Simulation summary

Task: estimate the DFT-HSE06 result for BeCd4SeS4 in P1 (remark: doubtful: it includes the strain energy of another functional's geometry).
Answer: energy of mixing from BeCd4Se5 and BeCd4S5 in the I-4 structure 2.479 meV/atom